Computed values

Within r2SCAN+rVV10 with HSE06 band edges, a Sb-for-Te substitution (SbTe) in monoclinic Bi₂WO₄(TeO₃)₂ in No. 15 is found to have a transition level ε(−/+) measured from the VBM of 1.35 eV and a transition level ε(−/+) measured down from the CBM of 2.55 eV.

Within r2SCAN+rVV10 with HSE06 band edges, a Mg-for-In substitution (MgIn) in rhombohedral CdInSbTe in No. 160 is found to have a transition level ε(−/0) measured from the VBM of 0.03 eV and a transition level ε(−/0) measured down from the CBM of 0.78 eV.

Within r2SCAN with HSE06 band edges, a vacant O site (VO) in triclinic SrWON₂ in No. 1 (site at 0.49 0.0 0.04, multiplicity 1, Wyckoff letter a) (remark: further charges may be stable) is found to have a transition level ε(0/2+) measured from the VBM of 1.18 eV and a transition level ε(0/2+) measured down from the CBM of 0.22 eV.

Within r2SCAN+rVV10 with HSE06 band edges, a vacant Sc site (VSc) in triclinic ScPSe₃S in No. 2 is found to have a transition level ε(+/2+) measured from the VBM of 0.14 eV, a transition level ε(+/2+) measured down from the CBM of 1.86 eV, a transition level ε(0/+) measured from the VBM of 0.76 eV, a transition level ε(0/+) measured down from the CBM of 1.24 eV, a transition level ε(−/0) measured from the VBM of 0.82 eV and a transition level ε(−/0) measured down from the CBM of 1.18 eV.

Within hybrid DFT (HSE06), an O-for-P substitution (OP) in tetragonal ordered MgSn₀.₅Si₀.₅P₂ in No. 82 is found to have a transition level ε(0/+) measured from the VBM of 1.01 eV, a transition level ε(0/+) measured down from the CBM of 1.33 eV, a transition level ε(−/0) measured from the VBM of 1.28 eV and a transition level ε(−/0) measured down from the CBM of 1.06 eV.

An Al self-interstitial (Alᵢ) in tetragonal AlN in No. 136 was studied in DD-RSH-CAM (remark: further charges may be stable), where its transition level ε(2+/3+) measured from the VBM equals 4.42 eV, its transition level ε(2+/3+) measured down from the CBM equals 1.72 eV, its transition level ε(+/2+) measured from the VBM equals 4.46 eV, its transition level ε(+/2+) measured down from the CBM equals 1.67 eV, its transition level ε(−/+) measured from the VBM equals 5.35 eV and its transition level ε(−/+) measured down from the CBM equals 0.78 eV.

Within r2SCAN with HSE06 band edges, the H interstitial (Hᵢ) in orthorhombic Ca₂Al₂Hf₂O₉ in No. 60 (remark: further charges may be stable) is found to have a transition level ε(−/+) measured from the VBM of 4.37 eV and a transition level ε(−/+) measured down from the CBM of 2.47 eV.

Within PBE0, a W-for-Hf substitution paired with a Mg-for-Hf substitution (WHf–MgHf) in m-HfO₂ (remark: the host may rearrange around Mg_Hf–W_Hf(+2)) is found to have a transition level ε(0/2+) measured from the VBM of 1.26 eV.

Within hybrid DFT (HSE06), Ca on Ge's site in Ca2GeSiN4 in I-4 is found to have a transition level ε(3+/4+) measured from the VBM of 0.37 eV, a transition level ε(3+/4+) measured down from the CBM of 4.64 eV, a transition level ε(+/3+) measured from the VBM of 0.71 eV, a transition level ε(+/3+) measured down from the CBM of 4.30 eV, a transition level ε(0/+) measured from the VBM of 0.99 eV and a transition level ε(0/+) measured down from the CBM of 4.02 eV.

A Ca antisite on the Ag site (CaAg) in hexagonal CaAgP in No. 189 was studied in r2SCAN with HSE06 band edges, where its transition level ε(0/+) measured from the VBM equals 0.15 eV and its transition level ε(0/+) measured down from the CBM equals 0.01 eV.

Within DFT (r2SCAN), O on N's site next to O on N's site in wurtzite GaN in P63mc is found to have a transition level ε(0/2+) measured from the VBM of 2.52 eV.

Within hybrid DFT (HSE06), a Te-for-Sb substitution (TeSb) in cubic Y₃Au₃Sb₄ in No. 220 (remark: further charges may be stable) is found to have a transition level ε(0/+) measured from the VBM of 0.97 eV and a transition level ε(0/+) measured down from the CBM of 0.00 eV.

Within r2SCAN with HSE06 band edges, an O-for-P substitution (OP) in tetragonal ordered Ga₀.₇₅Al₀.₂₅P in No. 121 is found to have a transition level ε(0/+) measured from the VBM of 1.38 eV, a transition level ε(0/+) measured down from the CBM of 0.91 eV, a transition level ε(−/0) measured from the VBM of 1.57 eV and a transition level ε(−/0) measured down from the CBM of 0.71 eV.

A vacant Sr site (VSr) in trigonal SrMg₂S₃ in No. 164 was studied in hybrid DFT (HSE06), where its transition level ε(0/2+) measured from the VBM equals 0.80 eV, its transition level ε(0/2+) measured down from the CBM equals 2.73 eV, its transition level ε(2−/0) measured from the VBM equals 0.82 eV and its transition level ε(2−/0) measured down from the CBM equals 2.72 eV.

A P-for-N substitution (PN) in α-Ge₃N₄ (on the 6c site with fractional coordinates (0.0, 0.68, 0.04)) was studied in hybrid DFT (HSE06), where its transition level ε(0/2+) measured from the VBM equals 0.72 eV and its transition level ε(0/2+) measured down from the CBM equals 3.08 eV.

Within hybrid DFT (HSE06), Sc on Bi's site in BiScO4 in Cmmm is found to have a transition level ε(2−/−) measured from the VBM of 1.17 eV and a transition level ε(2−/−) measured down from the CBM of 0.58 eV.

A Be-for-B substitution (BeB) in orthorhombic RbNa₂BO₃ in No. 59 was studied in r2SCAN with HSE06 band edges (remark: further charges may be stable), where its transition level ε(−/0) measured from the VBM equals 2.22 eV and its transition level ε(−/0) measured down from the CBM equals 2.63 eV.

Within r2SCAN with HSE06 band edges, a vacant Ni site (VNi) in rhombohedral SrNiF₆ in No. 166 (remark: further charges may be stable) is found to have a transition level ε(0/+) measured from the VBM of 1.83 eV, a transition level ε(0/+) measured down from the CBM of 2.11 eV, a transition level ε(−/0) measured from the VBM of 2.56 eV, a transition level ε(−/0) measured down from the CBM of 1.38 eV, a transition level ε(2−/−) measured from the VBM of 2.90 eV and a transition level ε(2−/−) measured down from the CBM of 1.03 eV.

As on Ge's site in hexagonal-diamond Ge in P63/mmc was studied in hybrid DFT (HSE06) (remark: further charges may be stable), where its transition level ε(0/+) measured from the VBM equals 0.39 eV and its transition level ε(0/+) measured down from the CBM equals 0.00 eV. Experimentally, Ge (Fd-3m) has a defect level below the conduction band of 0.013 eV (for As, donor, substitutional). Experimentally, Ge (diamond, Fd-3m) has a defect level below the conduction band of 0.013 eV (for As, donor).

Interstitial V in V2O3(SeO4)2 in C2/c was studied in hybrid DFT (HSE06), where its transition level ε(+/3+) measured from the VBM equals 1.60 eV, its transition level ε(+/3+) measured down from the CBM equals 2.14 eV, its transition level ε(0/+) measured from the VBM equals 2.41 eV, its transition level ε(0/+) measured down from the CBM equals 1.32 eV, its transition level ε(−/0) measured from the VBM equals 2.96 eV and its transition level ε(−/0) measured down from the CBM equals 0.78 eV.

Y on Ca's site in CaY2S4 in Pnma was studied in hybrid DFT (HSE06) (remark: further charges may be stable), where its transition level ε(0/+) measured from the VBM equals 2.43 eV and its transition level ε(0/+) measured down from the CBM equals 0.03 eV.

Within r2SCAN with HSE06 band edges, a N-for-S substitution (NS) in cooperite (PtS) is found to have a transition level ε(0/+) measured from the VBM of 0.14 eV, a transition level ε(0/+) measured down from the CBM of 1.51 eV, a transition level ε(−/0) measured from the VBM of 0.57 eV and a transition level ε(−/0) measured down from the CBM of 1.08 eV.

Within hybrid DFT (HSE06), a vacant Si site (VSi) in tetragonal ordered ZnGe₀.₅Si₀.₅P₂ in No. 82 (remark: further charges may be stable) is found to have a transition level ε(+/2+) measured from the VBM of 0.36 eV, a transition level ε(+/2+) measured down from the CBM of 1.53 eV, a transition level ε(0/+) measured from the VBM of 0.45 eV and a transition level ε(0/+) measured down from the CBM of 1.43 eV.

Within hybrid DFT (HSE06), a Zn self-interstitial (Znᵢ) in orthorhombic Ca₂ZnO₃ in No. 36 (remark: further charges may be stable) is found to have a transition level ε(+/2+) measured from the VBM of 2.94 eV, a transition level ε(+/2+) measured down from the CBM of 1.13 eV, a transition level ε(0/+) measured from the VBM of 3.21 eV and a transition level ε(0/+) measured down from the CBM of 0.86 eV.

A Ge-for-P substitution (GeP) in orthorhombic MoFe₂P₁₂ in No. 60 (Wyckoff position 8d at (0.17, 0.02, 0.8)) was studied in hybrid DFT (HSE06), where its transition level ε(−/0) measured from the VBM equals 0.24 eV and its transition level ε(−/0) measured down from the CBM equals 0.40 eV.

A F-for-S substitution (FS) in tetragonal B₂CS in No. 122 was studied in r2SCAN with HSE06 band edges, where its transition level ε(0/+) measured from the VBM equals 1.76 eV and its transition level ε(0/+) measured down from the CBM equals 0.46 eV.

A vacant O site (VO) in monoclinic Ag₂SeO₃ in No. 14 (Wyckoff 4e, x = 0.31, y = 0.22, z = 0.81) was studied in hybrid DFT (HSE06) (remark: further charges may be stable; From another starting structure this defect rearranged the whole cell, so a lower form exists, its energies are upper limits, and its levels may be wrong), where its transition level ε(+/2+) measured from the VBM equals 1.08 eV, its transition level ε(+/2+) measured down from the CBM equals 2.27 eV, its transition level ε(0/+) measured from the VBM equals 1.44 eV and its transition level ε(0/+) measured down from the CBM equals 1.90 eV.

The H interstitial (Hᵢ) in orthorhombic ordered Sr₀.₅Ca₀.₅CO₃ in No. 26 was studied in hybrid DFT (HSE06), where its transition level ε(−/+) measured from the VBM equals 3.46 eV and its transition level ε(−/+) measured down from the CBM equals 3.33 eV.

Within r2SCAN+rVV10 with HSE06 band edges, a vacant Sb site (VSb) in hexagonal GeSb₄Te₇ in No. 164 (2d site at (1/3, 2/3, 0.15)) is found to have a transition level ε(−/0) measured from the VBM of 0.00 eV, a transition level ε(−/0) measured down from the CBM of 0.50 eV, a transition level ε(2−/−) measured from the VBM of 0.00 eV, a transition level ε(2−/−) measured down from the CBM of 0.50 eV, a transition level ε(3−/2−) measured from the VBM of 0.01 eV and a transition level ε(3−/2−) measured down from the CBM of 0.50 eV.

Within DD-RSH-CAM, Zn vacancy in CaZnOS in P63mc (remark: further charges may be stable) is found to have a transition level ε(2+/4+) measured from the VBM of 0.90 eV, a transition level ε(2+/4+) measured down from the CBM of 4.07 eV, a transition level ε(0/2+) measured from the VBM of 1.56 eV, a transition level ε(0/2+) measured down from the CBM of 3.41 eV, a transition level ε(−/0) measured from the VBM of 2.10 eV and a transition level ε(−/0) measured down from the CBM of 2.87 eV.

Interstitial H in BaTi4O9 in Pmmn was studied in r2SCAN with HSE06 band edges, where its transition level ε(0/+) measured from the VBM equals 3.86 eV, its transition level ε(0/+) measured down from the CBM equals 0.57 eV, its transition level ε(−/0) measured from the VBM equals 4.00 eV and its transition level ε(−/0) measured down from the CBM equals 0.43 eV.

Within r2SCAN with HSE06 band edges, a N-for-O substitution (NO) in monoclinic RbTaO₃ in No. 12 (4i position, fractional coordinates 0.12, 0, 0.45) (remark: further charges may be stable) is found to have a transition level ε(2+/3+) measured from the VBM of 1.68 eV, a transition level ε(2+/3+) measured down from the CBM of 3.45 eV, a transition level ε(0/2+) measured from the VBM of 1.83 eV, a transition level ε(0/2+) measured down from the CBM of 3.30 eV, a transition level ε(−/0) measured from the VBM of 1.93 eV and a transition level ε(−/0) measured down from the CBM of 3.20 eV.